Calculated properties

crystal	case	theory	remark	result
melt-quenched amorphous Si0.46Mg0.22Al0.17Zr0.15O1.695	-	r2SCAN+rVV10	a learned potential made the glass	Born effective charge averaged over Al atoms 2.74 e; Born effective charge averaged over Mg atoms 2.09 e; Born effective charge averaged over O atoms -1.83 e; Born effective charge averaged over Si atoms 3.23 e; Born effective charge averaged over Zr atoms 4.54 e
melt-quenched amorphous Ge0.11Se0.81S0.08	-	r2SCAN+rVV10	a learned potential made the glass	constant-volume specific heat (harmonic approximation, 500 K) 0.328 kJ/(kg K); constant-volume specific heat (harmonic approximation, 600 K) 0.330 kJ/(kg K)
amorphous Zn40Al31Ga29 oxide	-	r2SCAN+rVV10	a learned potential made the glass	constant-volume specific heat (harmonic approximation, 500 K) 0.666 kJ/(kg K); constant-volume specific heat (harmonic approximation, 600 K) 0.692 kJ/(kg K)
amorphous Hf51Zr29Lu12Si8 oxynitride with 29% N	-	r2SCAN+rVV10	a learned potential made the glass; this method failed its lab check; its conductivities tend to be low	thermal conductivity (Allen-Feldman, 600 K) 0.919 W m⁻¹ K⁻¹
melt-quenched amorphous La–O (40 at.% La and 60 at.% O)	Tl substituting for La, mean over sites, Fermi level at the valence band's top, against hcp Tl and double hcp La	DFT-r2SCAN	the same calculation in HSE06 failed its lab check; a learned potential made the glass	E_form for charge state +1 7.13 eV; E_form for charge state 0 7.21 eV; E_form for charge state -1 9.00 eV; E_form for charge state -2 9.95 eV
melt-quenched amorphous Ge0.27Te0.26Se0.26S0.21	-	r2SCAN+rVV10	a learned potential made the glass; this method failed its lab check; its conductivities tend to be low	thermal conductivity (Allen-Feldman, 600 K) 0.131 W m⁻¹ K⁻¹
amorphous Ge40Si28Se32	-	r2SCAN+rVV10	a learned potential made the glass	density 4.256 g/cc; Young's modulus (Y) 58.332 GPa; average coordination number 3.360; average bond length d_avg 2.411 angstrom; formation energy -0.037 eV per atom
melt-quenched amorphous Ge0.14Sb0.24Te0.62	-	r2SCAN+rVV10	a learned potential made the glass	density 5.72 g/cc